Formula  Space group  Theory  Result
MoCrAl  I4mm  SevenNet-l3i5 (machine-learned potential)  elastic constant C44 74.94 GPa; Poisson's ratio (Hill average) 0.347; longitudinal speed of sound in a polycrystal 5.979 km/s; transverse speed of sound in a polycrystal 2.890 km/s; elastic Debye temperature 401.7 K
TiNbRh5Cu2Al5  P4mm  SevenNet-0 (machine-learned potential)  elastic constant C44 37.68 GPa; highest zone-centre vibration of the computed cell 336.6 cm⁻¹; energy of mixing from Ti2Rh5Cu2Al5 and Nb2Rh5Cu2Al5 in the P4mm structure -0.904 meV/atom
In2PAs  P3m1  GFN1-xTB (tight binding)  elastic constant C44 14.95 GPa; Poisson's ratio (Hill average) 0.354; longitudinal speed of sound in a polycrystal 4.115 km/s; transverse speed of sound in a polycrystal 1.954 km/s; elastic Debye temperature 217.5 K
In2SeS  P3m1  PET-OMat-S+D3(BJ) (machine-learned potential)  elastic constant C44 10.11 GPa